Simulation summary

Crystal, Case, Functional, Remark, Diagonal component of the surface stress tensor along the 7.17 Å cell edge (tension positive) [N/m], "Surface stress ⊥ 7.17 Å cell edge (+ tensile, − compressive) [N/m]", Absolute shear surface stress along the 7.17 Å lattice vector [N/m]
unsupported (111) nanosheet comprising 5 cationic layers of orthorhombic Pca21-ZrO₂, "polar axis along c, N substituted for O on the positive face and F for O on the negative face, 1 of each per 46 Å² cell", r²SCAN+rVV10, not checked against measurements, 3.57, 3.07, 0.25